DFT results

| compound | symmetry | case | method | net magnetic moment μ [μB/atom] |
|---|---|---|---|---|
| MoRb2OCl5 | #107 | ε_biax = +2% in the (110) plane | mBJ | 0.11 |
| CrNb2TaN4 | #160 | - | r²SCAN | 0.32 |